Calculated properties

## Mg2RuO4 [P4122]
HSE06 hybrid DFT results
theoretical band gap: 2.2 eV

## CsPr2Ag3Te5 [Cmcm]
HSE06 hybrid DFT results
remark: 4f levels left out
theoretical band gap: 1.5 eV